* amorphous phase of In-Ga-Zn-O with 3:1:2 cation stoichiometry, O atom (bonded to 2 In and 1 Ga; 3.04 Å from the defect) at an O vacancy holding two H (charge +2; as one H on metal and a hydroxyl; the missing O was bonded to 4 In; nearest metals In at 2.0 Å, In at 2.2 Å, In at 2.3 Å, In at 2.5 Å and Ga at 3.5 Å): r2SCAN (remark: not checked against measurements; a learned potential made the glass; includes a lasting rearrangement of the glass; without the cell's charged background, about 0.2 eV higher per unit of positive charge; with the core hole its sign may differ) O 1s BE shift (initial state only) vs. mean O BE of the defect-free film -0.10 eV, O 1s binding energy shift in the initial-state approximation, relative to the same atom without the defect 0.26 eV
* InGaZnO4 (amorphous, quench rate = 3 K/ps), O atom (bonded to 1 In, 1 Ga and 1 Zn; to 1 Ga and 3 Zn without the defect; 1.67 Å from the defect) at interstitial H (charge -1; as a hydroxyl; nearest metals Ga at 2.4 Å, Zn at 2.5 Å, Ga at 2.5 Å, Zn at 2.7 Å and Zn at 2.8 Å): r2SCAN (remark: not checked against measurements; a learned potential made the glass; it may ionize in a larger cell; metals trap two of the electrons, and in HSE06 such forms are almost never as stable as charge +1; includes a lasting rearrangement of the glass; without the cell's charged background, about 0.2 eV higher per unit of positive charge; with the core hole its sign may differ) O 1s BE shift (initial state only) vs. mean O BE of the defect-free film -0.38 eV, O 1s binding energy shift in the initial-state approximation, relative to the same atom without the defect -0.67 eV
* amorphous phase of In-Ga-Zn-O with 10:1:1 cation stoichiometry, O atom (bonded to 4 In; 2.99 Å from the defect) at an O vacancy (charge +2; the missing O was bonded to 3 In and 1 Zn; nearest metals Zn at 2.3 Å, In at 2.3 Å, In at 2.4 Å, In at 2.7 Å and Zn at 3.1 Å): r2SCAN (remark: not checked against measurements; a learned potential made the glass; without the cell's charged background, about 0.2 eV higher per unit of positive charge; with the core hole its sign may differ) O 1s BE shift (initial state only) vs. mean O BE of the defect-free film -0.10 eV, O 1s binding energy shift in the initial-state approximation, relative to the same atom without the defect 0.29 eV
* amorphous phase of In-Ga-Zn-O with 4:1:1 cation stoichiometry, O atom (bonded to 1 In and 2 Ga; 3.27 Å from the defect) at interstitial H (charge -1; as a hydroxyl; nearest metals Zn at 2.5 Å, In at 2.8 Å, In at 2.8 Å, Ga at 3.0 Å and Ga at 3.1 Å): r2SCAN (remark: not checked against measurements; a learned potential made the glass; it may ionize in a larger cell; metals trap two of the electrons, and in HSE06 such forms are almost never as stable as charge +1; without the cell's charged background, about 0.2 eV higher per unit of positive charge; with the core hole its sign may differ) O 1s BE shift (initial state only) vs. mean O BE of the defect-free film 0.19 eV, O 1s binding energy shift in the initial-state approximation, relative to the same atom without the defect 0.04 eV
* amorphous phase of In-Ga-Zn-O with 5:1:3 cation stoichiometry, O atom (bonded to 3 In; 2.92 Å from the defect) at interstitial H (charge -1; as H on metal; nearest metals In at 1.8 Å, In at 2.3 Å, In at 2.4 Å, Zn at 2.7 Å and In at 3.4 Å): r2SCAN (remark: not checked against measurements; a learned potential made the glass; usually not the lowest form at this charge; includes a lasting rearrangement of the glass; without the cell's charged background, about 0.2 eV higher per unit of positive charge; with the core hole its sign may differ) O 1s BE shift (initial state only) vs. mean O BE of the defect-free film -0.33 eV, O 1s binding energy shift in the initial-state approximation, relative to the same atom without the defect 0.04 eV
* amorphous phase of In-Ga-Zn-O with 1:3:2 cation stoichiometry, O atom (bonded to 2 Ga and 1 Zn; 2.34 Å from the defect) at an O vacancy (charge +2; the missing O was bonded to 3 Ga; nearest metals Ga at 2.3 Å, Ga at 2.6 Å, Ga at 2.8 Å, Ga at 2.8 Å and Zn at 2.9 Å): r2SCAN (remark: not checked against measurements; a learned potential made the glass; without the cell's charged background, about 0.2 eV higher per unit of positive charge; with the core hole its sign may differ) O 1s BE shift (initial state only) vs. mean O BE of the defect-free film -0.05 eV, O 1s binding energy shift in the initial-state approximation, relative to the same atom without the defect 0.17 eV
* amorphous In-Ga-Zn oxide (In:Ga:Zn = 2:1:3), O atom (bonded to 2 In, 1 Ga and 1 Zn; 3.10 Å from the defect) at an O vacancy holding one H (charge +1; as H on metal; the missing O was bonded to 2 In, 1 Ga and 1 Zn; nearest metals In at 2.1 Å, In at 2.3 Å, Ga at 2.3 Å, Zn at 3.0 Å and Zn at 3.4 Å): r2SCAN (remark: not checked against measurements; a learned potential made the glass; without the cell's charged background, about 0.2 eV higher per unit of positive charge; with the core hole its sign may differ) O 1s BE shift (initial state only) vs. mean O BE of the defect-free film -0.02 eV, O 1s binding energy shift in the initial-state approximation, relative to the same atom without the defect 0.01 eV
* amorphous phase of In-Ga-Zn-O with 1:1:2 cation stoichiometry, O atom (neighbours Zn at 1.94 Å (which has 4 O), In at 2.13 Å (5 O), In at 2.27 Å (4 O), In at 2.38 Å (5 O); 3.78 Å from the defect) at an O vacancy (charge 0; the missing O was bonded to 2 In and 1 Ga; nearest metals In at 2.0 Å, In at 2.4 Å, Ga at 2.6 Å, Zn at 3.1 Å and In at 3.8 Å): r2SCAN (remark: not checked against measurements; a learned potential made the glass; with the core hole its sign may differ) O 1s BE shift (initial state only) vs. mean O BE of the defect-free film 0.33 eV, O 1s binding energy shift in the initial-state approximation, relative to the same atom without the defect 0.62 eV
* amorphous In-Ga-Zn oxide (In:Ga:Zn = 2:1:1), O atom (bonded to 1 In, 1 Ga and 2 Zn; 2.85 Å from the defect) at an O vacancy holding two H (charge +2; as one H on metal and a hydroxyl; the missing O was bonded to 2 In and 2 Zn; nearest metals Zn at 1.9 Å, In at 2.2 Å, In at 2.2 Å, Zn at 2.6 Å and Zn at 3.5 Å): r2SCAN (remark: not checked against measurements; a learned potential made the glass; without the cell's charged background, about 0.2 eV higher per unit of positive charge; with the core hole its sign may differ) O 1s BE shift (initial state only) vs. mean O BE of the defect-free film 0.63 eV, O 1s binding energy shift in the initial-state approximation, relative to the same atom without the defect 0.20 eV
* glassy Ga2O3, O atom (neighbours Ga at 1.76 Å (which has 4 O), Ga at 1.84 Å (4 O), Ga at 2.31 Å (5 O); 2.77 Å from the defect) at an O vacancy (charge +2; the missing O was bonded to 3 Ga; nearest metals Ga at 2.1 Å, Ga at 2.4 Å, Ga at 3.0 Å, Ga at 3.2 Å and Ga at 3.5 Å): r2SCAN (remark: not checked against measurements; a learned potential made the glass; the structure isn't a minimum in HSE06; includes a lasting rearrangement of the glass; without the cell's charged background, about 0.2 eV higher per unit of positive charge; with the core hole its sign may differ) O 1s BE shift (initial state only) vs. mean O BE of the defect-free film 0.09 eV, O 1s binding energy shift in the initial-state approximation, relative to the same atom without the defect 0.61 eV
* amorphous phase of In-Ga-Zn-O with 2:2:1 cation stoichiometry, O atom (bonded to 2 In and 1 Ga; 3.05 Å from the defect) at interstitial H (charge -1; as H on metal; nearest metals In at 1.9 Å, In at 2.0 Å, Ga at 2.6 Å, Ga at 3.1 Å and In at 3.1 Å): r2SCAN (remark: not checked against measurements; a learned potential made the glass; usually not the lowest form at this charge; without the cell's charged background, about 0.2 eV higher per unit of positive charge; with the core hole its sign may differ) O 1s BE shift (initial state only) vs. mean O BE of the defect-free film -0.30 eV, O 1s binding energy shift in the initial-state approximation, relative to the same atom without the defect -0.07 eV
* amorphous In-Ga oxide (In:Ga = 1:1), O atom (bonded to 3 Ga; 2.69 Å from the defect) at an O vacancy holding one H (charge -1; as H on metal; the missing O was bonded to 1 In and 2 Ga; nearest metals Ga at 1.9 Å, Ga at 2.0 Å, In at 2.2 Å, In at 3.1 Å and Ga at 3.2 Å): r2SCAN (remark: not checked against measurements; a learned potential made the glass; it may ionize in a larger cell; metals trap two of the electrons, and in HSE06 such forms are almost never as stable as charge +1; without the cell's charged background, about 0.2 eV higher per unit of positive charge; with the core hole its sign may differ) O 1s BE shift (initial state only) vs. mean O BE of the defect-free film -0.19 eV, O 1s binding energy shift in the initial-state approximation, relative to the same atom without the defect 0.04 eV
* amorphous phase of In-Ga-Zn-O with 1:3:6 cation stoichiometry, O atom (bonded to 1 In, 1 Ga and 2 Zn; 3.21 Å from the defect) at interstitial H (charge +1; as a hydroxyl; nearest metals Zn at 2.4 Å, Ga at 2.4 Å, Ga at 2.5 Å, Ga at 2.5 Å and Zn at 2.6 Å): r2SCAN (remark: not checked against measurements; a learned potential made the glass; includes a lasting rearrangement of the glass; without the cell's charged background, about 0.2 eV higher per unit of positive charge; with the core hole its sign may differ) O 1s BE shift (initial state only) vs. mean O BE of the defect-free film 0.22 eV, O 1s binding energy shift in the initial-state approximation, relative to the same atom without the defect 0.01 eV
* amorphous phase of In-Ga-Zn-O with 4:2:3 cation stoichiometry, O atom (bonded to 2 In and 1 Ga; 2.64 Å from the defect) at an O vacancy holding two H (charge +2; as one H on metal and a hydroxyl; the missing O was bonded to 4 In; nearest metals In at 2.1 Å, In at 2.3 Å, In at 2.6 Å, In at 2.6 Å and In at 3.3 Å): r2SCAN (remark: not checked against measurements; a learned potential made the glass; without the cell's charged background, about 0.2 eV higher per unit of positive charge; with the core hole its sign may differ) O 1s BE shift (initial state only) vs. mean O BE of the defect-free film -0.25 eV, O 1s binding energy shift in the initial-state approximation, relative to the same atom without the defect 0.06 eV
* amorphous Ga-Zn mixed oxide with a molar Ga-to-Zn ratio of 5:1, O atom (bonded to 2 Ga and 1 Zn; 3.87 Å from the defect) at interstitial H (charge -1; as a hydroxyl; nearest metals Ga at 2.3 Å, Zn at 2.8 Å, Ga at 3.0 Å, Ga at 3.1 Å and Ga at 3.1 Å): r2SCAN (remark: not checked against measurements; a learned potential made the glass; metals trap two of the electrons, and in HSE06 such forms are almost never as stable as charge +1; without the cell's charged background, about 0.2 eV higher per unit of positive charge; with the core hole its sign may differ) O 1s BE shift (initial state only) vs. mean O BE of the defect-free film 0.29 eV, O 1s binding energy shift in the initial-state approximation, relative to the same atom without the defect 0.04 eV
* amorphous In-Ga-Zn oxide (In:Ga:Zn = 1:1:4), O atom (bonded to 3 In; to 3 In and 1 Zn without the defect; 2.49 Å from the defect) at interstitial H (charge -1; as H on metal; nearest metals Zn at 1.6 Å, Zn at 1.8 Å, In at 2.9 Å, Zn at 3.0 Å and In at 3.3 Å): r2SCAN (remark: not checked against measurements; a learned potential made the glass; usually not the lowest form at this charge; without the cell's charged background, about 0.2 eV higher per unit of positive charge; with the core hole its sign may differ) O 1s BE shift (initial state only) vs. mean O BE of the defect-free film -0.39 eV, O 1s binding energy shift in the initial-state approximation, relative to the same atom without the defect -0.59 eV